Computed values

triclinic ordered Cs₀.₅Li₃.₅P₂O₇ (space group P1̄, triclinic) by r2SCAN => conduction-band density-of-states effective mass 0.61 m0, conduction-band effective DOS at 300 K 1.2e+19 cm⁻³, spacing of the two lowest CBs 0.81 eV, effective mass of a hole (m*h) 18 m0, mh* (DOS) 15 m0, Nv at 300 K 1.4e+21 cm⁻³
monoclinic potassium thallium magnesium bromide (KTlMgBr₄) (space group P2₁/m, monoclinic) by r²SCAN+rVV10 => conduction-band density-of-states effective mass 0.72 m0, conduction-band effective DOS at 300 K 1.5e+19 cm⁻³, spacing of the two lowest CBs 0.51 eV, effective mass of a hole (m*h) 1.7 m0, mh* (DOS) 2.4 m0, Nv at 300 K 9.6e+19 cm⁻³
monoclinic Pb₂VO₉P₂ (space group P2₁/c, monoclinic) by r²SCAN+U => conduction-band density-of-states effective mass 13 m0, conduction-band effective DOS at 300 K 1.1e+21 cm⁻³, energy offset of the next same-spin conduction band 0.00 eV, effective mass of a hole (m*h) 19 m0, mh* (DOS) 11 m0, Nv at 300 K 8.6e+20 cm⁻³
monoclinic potassium zinc plutonium oxide (KZnPuO₅) (space group C2/c, monoclinic) by r2SCAN => conduction-band density-of-states effective mass 2.7 m0, conduction-band effective DOS at 300 K 1.1e+20 cm⁻³, energy offset of the next same-spin conduction band 0.14 eV, effective mass of a hole (m*h) 2.6 m0, mh* (DOS) 3.1 m0, Nv at 300 K 1.3e+20 cm⁻³
MgGa2TiO6 (space group R3) by r2SCAN => conduction-band density-of-states effective mass 12 m0, conduction-band effective DOS at 300 K 1e+21 cm⁻³, spacing of the two lowest CBs 0.07 eV, effective mass of a hole (m*h) 3.8 m0, mh* (DOS) 5.4 m0, Nv at 300 K 3.1e+20 cm⁻³
tetragonal NbBaO₂N (space group P4/mmm, tetragonal) by r2SCAN => conduction-band density-of-states effective mass 0.83 m0, conduction-band effective DOS at 300 K 1.9e+19 cm⁻³, spacing of the two lowest CBs 0.07 eV, effective mass of a hole (m*h) 0.35 m0, mh* (DOS) 0.43 m0, Nv at 300 K 7e+18 cm⁻³
rhombohedral rubidium bismuth uranium selenide (Rb₃Bi₃USe₈) (space group R3̄m, rhombohedral) by r²SCAN+rVV10 => conduction-band density-of-states effective mass 5.2 m0, conduction-band effective DOS at 300 K 3e+20 cm⁻³, energy offset of the next same-spin conduction band 0.00 eV, effective mass of a hole (m*h) 14 m0, mh* (DOS) 8.2 m0, Nv at 300 K 5.9e+20 cm⁻³
orthorhombic yttrium hafnium oxide (Y₂HfO₅) (space group Cmcm, orthorhombic) by r2SCAN => conduction-band density-of-states effective mass 0.53 m0, conduction-band effective DOS at 300 K 9.7e+18 cm⁻³, spacing of the two lowest CBs 0.99 eV, effective mass of a hole (m*h) 2.1 m0, mh* (DOS) 3.6 m0, Nv at 300 K 1.7e+20 cm⁻³
cubic francium tin chloride (Fr₂SnCl₆) (space group Fm3̄m, cubic) by r²SCAN+rVV10 => conduction-band density-of-states effective mass 0.59 m0, conduction-band effective DOS at 300 K 1.1e+19 cm⁻³, spacing of the two lowest CBs 3.51 eV, effective mass of a hole (m*h) 3.0 m0, mh* (DOS) 10 m0, Nv at 300 K 8.4e+20 cm⁻³
InTcI6 (space group C2/m) by r²SCAN+rVV10 => conduction-band density-of-states effective mass 2.3 m0, conduction-band effective DOS at 300 K 8.9e+19 cm⁻³, energy offset of the next same-spin conduction band 0.00 eV, effective mass of a hole (m*h) 2.8 m0, mh* (DOS) 4.9 m0, Nv at 300 K 2.7e+20 cm⁻³
trigonal ordered Rb₀.₅Na₀.₅AgSe (space group P3̄m1, trigonal) by r²SCAN+rVV10 => conduction-band density-of-states effective mass 0.11 m0, conduction-band effective DOS at 300 K 9.3e+17 cm⁻³, spacing of the two lowest CBs 0.93 eV, effective mass of a hole (m*h) 0.45 m0, mh* (DOS) 1.1 m0, Nv at 300 K 2.9e+19 cm⁻³
monoclinic MoCa₂O₄F (space group C2/m, monoclinic) by r²SCAN+U => conduction-band density-of-states effective mass 21 m0, conduction-band effective DOS at 300 K 2.4e+21 cm⁻³, energy offset of the next same-spin conduction band 0.19 eV, effective mass of a hole (m*h) 4.1 m0, mh* (DOS) 9.4 m0, Nv at 300 K 7.3e+20 cm⁻³
triclinic Ag₂AsPS₄ (space group P1, triclinic) by r²SCAN+rVV10 => conduction-band density-of-states effective mass 2.3 m0, conduction-band effective DOS at 300 K 8.7e+19 cm⁻³, spacing of the two lowest CBs 0.31 eV, effective mass of a hole (m*h) 1.2 m0, mh* (DOS) 3.2 m0, Nv at 300 K 1.5e+20 cm⁻³
triclinic strontium silver copper chloride (SrAg₂CuCl₆) (space group P1, triclinic) by r²SCAN+rVV10 => conduction-band density-of-states effective mass 16 m0, conduction-band effective DOS at 300 K 1.6e+21 cm⁻³, energy offset of the next same-spin conduction band 2.66 eV, effective mass of a hole (m*h) 6.6 m0, mh* (DOS) 8.0 m0, Nv at 300 K 5.7e+20 cm⁻³
rhombohedral CdSrSbBr (space group R3̄m, rhombohedral) by r²SCAN+rVV10 => conduction-band density-of-states effective mass 0.33 m0, conduction-band effective DOS at 300 K 4.8e+18 cm⁻³, spacing of the two lowest CBs 0.95 eV, effective mass of a hole (m*h) 0.66 m0, mh* (DOS) 1.6 m0, Nv at 300 K 5.2e+19 cm⁻³
monoclinic C₂₀H₁₂B₂Br₂ (space group P2₁/c, monoclinic) by r²SCAN+rVV10 => conduction-band density-of-states effective mass 9.7 m0, conduction-band effective DOS at 300 K 7.5e+20 cm⁻³, spacing of the two lowest CBs 0.00 eV, effective mass of a hole (m*h) 4.3 m0, mh* (DOS) 5.2 m0, Nv at 300 K 3e+20 cm⁻³
trigonal tungsten molybdenum selenide (W₂MoSe₆) (space group P3m1, trigonal) by r²SCAN+rVV10 => conduction-band density-of-states effective mass 2.6 m0, conduction-band effective DOS at 300 K 1.1e+20 cm⁻³, spacing of the two lowest CBs 0.17 eV, effective mass of a hole (m*h) 1.2 m0, mh* (DOS) 1.1 m0, Nv at 300 K 2.8e+19 cm⁻³
triclinic cesium lithium osmium chloride (CsLi₂OsCl₈) (space group P1̄, triclinic) by r²SCAN+rVV10 => conduction-band density-of-states effective mass 13 m0, conduction-band effective DOS at 300 K 1.1e+21 cm⁻³, energy offset of the next same-spin conduction band 0.10 eV, effective mass of a hole (m*h) 14 m0, mh* (DOS) 14 m0, Nv at 300 K 1.4e+21 cm⁻³
triclinic C₁₁H₁₃N₅ (space group P1̄, triclinic) by r²SCAN+rVV10 => conduction-band density-of-states effective mass 10 m0, conduction-band effective DOS at 300 K 8.4e+20 cm⁻³, spacing of the two lowest CBs 0.01 eV, mh* (DOS) 17 m0, Nv at 300 K 1.7e+21 cm⁻³, energy offset between the first and second valence bands 0.03 eV
trigonal aluminum protactinium vanadium oxide (AlPaVO₆) (space group P312, trigonal) by r2SCAN => conduction-band density-of-states effective mass 6.8 m0, conduction-band effective DOS at 300 K 4.4e+20 cm⁻³, energy offset of the next same-spin conduction band 0.00 eV, energy distance to the bottom of the conduction band of opposite spin 0.55 eV, effective mass of a hole (m*h) 6.7 m0, mh* (DOS) 3.3 m0
triclinic lithium copper palladium fluoride (Li₂CuPdF₆) (space group P1, triclinic) by r2SCAN => conduction-band density-of-states effective mass 11 m0, conduction-band effective DOS at 300 K 8.8e+20 cm⁻³, energy offset of the next same-spin conduction band 0.38 eV, effective mass of a hole (m*h) 7.8 m0, mh* (DOS) 7.3 m0, Nv at 300 K 5e+20 cm⁻³
triclinic C₁₃H₁₂BrCl₂NO₅ (space group P1̄, triclinic) by r²SCAN+rVV10 => conduction-band density-of-states effective mass 8.7 m0, conduction-band effective DOS at 300 K 6.4e+20 cm⁻³, spacing of the two lowest CBs 0.02 eV, effective mass of a hole (m*h) 10 m0, mh* (DOS) 6.5 m0, Nv at 300 K 4.1e+20 cm⁻³
trigonal sodium bismuth manganese fluoride (NaBiMnF₆) (space group P3̄1c, trigonal) by r²SCAN+U => conduction-band density-of-states effective mass 0.87 m0, conduction-band effective DOS at 300 K 2e+19 cm⁻³, energy offset of the next same-spin conduction band 0.22 eV, effective mass of a hole (m*h) 9.1 m0, mh* (DOS) 11 m0, Nv at 300 K 9.1e+20 cm⁻³
Tl2PbCeSe4 (space group P2/m) by r²SCAN+rVV10 => conduction-band density-of-states effective mass 15 m0, conduction-band effective DOS at 300 K 1.5e+21 cm⁻³, spacing of the two lowest CBs 0.00 eV, effective mass of a hole (m*h) 0.46 m0, mh* (DOS) 1.3 m0, Nv at 300 K 3.8e+19 cm⁻³